Calculated properties

LiMn3Co3P4 [P-6m2] by r2SCAN -> volume 12.0 Å³/atom
Pd6Tl2B [P4/mmm] by r2SCAN -> magnetic moment per atom 0.00 μB per atom
orpiment (arsenic(III) sulfide) [P21/c] by an optimally tuned hybrid (PBE-based, with a spin-orbit correction) -> computed direct–fundamental bandgap difference (optimally tuned hybrid functional) 0.25 eV
cesium selenide [Fdd2] by HSE06 -> computed Eg (direct) 3.06 eV
PbHgO2 [C2/c] by r2SCAN -> volume 21.1 Å³/atom
α-lithium azide by HSE06 -> volume 11.0 Å³/atom
Zn2Ti3O8 [P4332] by r2SCANh -> computed Eg (direct) 4.11 eV, ρ_calc 4.58 g/cc, decomposition energy ΔEd (compound minus competing phases) -12 meV per atom; vs lab value: density = 4.52 g/cm³ (ordered spinel, X-ray density)
YbLuGa4Al2 [P4/mmm] by r2SCAN -> K0 77 GPa